First-principles data

PBE+D3(BJ) run on ordered MoSe0.5S1.5 [Cm], 2D sheet, 1 layer (remark: doubtful) finished: ionization energy = 5.5 eV